Calculated properties

| Formula | Symmetry | System | Functional | Outward relaxation of surface Y atoms relative to the slab center [Å] |
|---|---|---|---|---|
| (010)-oriented GaIrRuY2 surface | #44 | top layer Y, then RuIrGa | DFT (r2SCAN) | -0.25 |